DFT results

r2SCAN meta-GGA predicts that a neutral nitrogen interstitial in ordered Ta0.125Nb0.875 (space group I4/mmm) (32-atom simulation cell, Ta-rich chemical potentials) has a formation energy E_f of -2.70 eV. v2-sregTM gives the PtCaP(11-20) surface (space group P-6m2) (4.0 Å thin film) a density of states N(E) averaged over approximately EF ± 0.2 eV of 0.780 states/eV per atom. PET-OMAD-S (machine-learned potential) predicts that Bi2AuPt (space group R-3m) (remark: doubtful: it relaxed to a cell whose proportions differ from the given one's by over 8%) has a bulk modulus B0 of 75 GPa. SevenNet-l3i5 (machine-learned potential) predicts that the Zn2Ag2CaBa(11-20) surface (space group P-3m1) (9.3 Å thin film) has a γ_surf of 0.49 J/m^2. GGA-PBEsol gives a neutral cadmium antisite on the zinc site (site 1 of 3) in Zn3Cd2S3Se2 (space group Cm) (30-atom cell, μi = μi(pure element)) a formation energy E_f of 0.17 eV. r2SCAN+SOC predicts that Cu substituting for Pd in Y2PdGa (space group P21/m) (1 in 8) (remark: doubtful: it includes the strain energy of another functional's geometry) has a substitution energy E_sub of 1.34 eV. PBEsol+DMFT gives MnIr2Ni6 (space group P-1) (remark: not the ground state) a largest screened d-shell local moment in the paramagnetic phase of 3.264 μB and an instantaneous d-shell moment (maximum over sites) of 3.491 μB. rMS-RPBEl gives the (110) surface of Zr2NbIn (space group P4/mmm) (5.0 Å film) a density of states N(E) averaged over approximately EF ± 0.2 eV of 1.222 states/eV per atom. MS-B86bl predicts that Ti8CN4 (space group P-4m2) has a density of states N(E) averaged over approximately EF ± 0.4 eV of 0.516 states/eV per atom. DFT-LDA gives SnGa2Pd3Sr3 (space group Amm2) (remark: doubtful: the cells may differ in a second way, such as a distortion that only some of them made, so their differences needn't come from the stated change) a density of states N(E) averaged over approximately EF ± 0.4 eV of 0.486 states/eV per atom. HSE06 hybrid DFT gives the (001) surface of La8Al2Ge (space group C2/m) (6.7 Å film) (remark: doubtful: it includes the strain energy of another functional's geometry) a γ_surf of 0.85 J/m^2. r2SCAN meta-GGA gives NiMoTi2 (space group P4/mmm) (remark: doubtful) an average Fermi velocity of 3.038 10⁵ m/s. mBEEF gives Sn substituting for Al in Ni2AlO4 (space group I41/amd) (1 in 4) a density of states N(E) averaged over approximately EF ± 0.4 eV of 0.389 states/eV per atom, a spin polarisation of the electronic states near the Fermi level of 95.14 %, a total magnetization of the cell of 13 μB and a maximum local spin moment of 1.461 μB. HSE06 hybrid DFT gives InAlB4N2Sb4 (space group Cm) (remark: doubtful: it includes the strain energy of another functional's geometry) a mixing energy relative to AlB2NSb2 and InB2NSb2 in the P3m1 structure of -13.36 meV atom⁻¹. PET-OMat-S (machine-learned potential) gives Fe2CaSiP (space group I4mm) (remark: without LO-TO splitting) an ω_max(Γ) of 414 cm^-1. HSE06 hybrid DFT predicts that the (11-20) surface of TaV3Ga2C2 (space group P3m1) (7.4 Å film) has a work function of 3.65 eV. HSE12s predicts that a neutral vacancy on the sulfur sublattice in SnHfS2 (space group R-3m) (supercell size: 36 atoms) has a density of states N(E) averaged over approximately EF ± 0.4 eV of 0.408 states/eV per atom. GGA-PBEsol gives a neutral In-on-Cu antisite in Cu2InO4 (space group I41/a) (28-atom cell, from the pure elements) (remark: doubtful) a formation energy E_f of -0.87 eV. HSEsol+SOC predicts that an atomically thin sheet of HBiSe2O6 (space group Cc) (1 layer thick) has a calculated min. direct gap of 4.397 eV and a direction-averaged hole mass mh (harmonic mean) of 2.014 m_0. LAK gives half-Heusler PdZrGe a direction-averaged hole mass mh (harmonic mean) of 0.468 m_0. r2SCAN meta-GGA predicts that Zn2Ca2Sr3Ba5 (space group Imm2) has a formation energy of -0.05 eV/atom. GGA-PBEsol gives NiCoMo4W4 (space group P1) a net spin moment of 0.16 Bohr magnetons per atom. GGA-PBEsol gives the (100) surface of TaCo3 (space group I4/mmm) (9.0 Å film) a calculated bandgap of 0.00 eV. TASK predicts that the MoCsO3(001) surface (space group P21/m) (14.2 Å thin film) has a net spin moment of 0.20 Bohr magnetons per atom. r2SCAN meta-GGA gives the Fe6MgGe6(10-11) surface (space group P6/mmm) (3.8 Å thin film) a net spin moment of 1.06 Bohr magnetons per atom. r2SCAN meta-GGA gives PdPt3Si8 (space group C2/m) an average bond length from Pt to its 8 closest atoms of 2.555 angstrom and an average bond length from Pd to its 8 closest atoms of 2.552 angstrom. r2SCAN+D3(BJ) gives an atomically thin sheet of magnesium diiodide (space group P3m1) (1 layer thick) an ionization potential (IP) of 6.74 eV. HSE06 hybrid DFT gives the Cu2NiSr(10-10) surface (space group R-3m) (5.9 Å thin film) a work function of 3.26 eV. r2SCAN meta-GGA gives the NiPd3Co2(11-20) surface (space group P3m1) (7.9 Å thin film) a density of states N(E) averaged over approximately EF ± 0.2 eV of 0.954 states/eV per atom, a spin polarisation of the electronic states near the Fermi level of -60.45 % and a maximum local spin moment of 2.206 μB. HSE12 predicts that the GaRhZr4(100) surface (space group I422) (9.9 Å thin film) has a density of states N(E) averaged over approximately EF ± 0.2 eV of 0.536 states/eV per atom. GGA-PBEsol gives a neutral vacancy on the aluminum sublattice (site 1 of 3) in Al8RhY2 (space group P4/mmm) (supercell size: 33 atoms) a density of states N(E) averaged over approximately EF ± 0.4 eV of 0.312 states/eV per atom. GGA-PBEsol gives a neutral vacancy on the selenium sublattice (next to 6 Ca) in LaCa4Se5 (space group I4/mmm) (30-atom cell, μi = μi(pure element)) a formation energy E_f of 4.57 eV.